Formula & Space group & Case & Method & Remark & Result \\
\hline
CaCu5-type SrCu$_5$ & P6/mmm & under biaxial strain of +1.5% in the (0001) plane & AM05 & - & density of states within about 0.2 eV of the Fermi level 0.466 states/eV per atom; energy relative to the unstrained cell 2.660 meV/atom; mean in-plane stress, positive in tension 1.969 GPa \\
KSb$_2$ & Fd-3m & - & DFT-r2SCAN & doubtful & density of states within about 0.2 eV of the Fermi level 0.835 states/eV per atom \\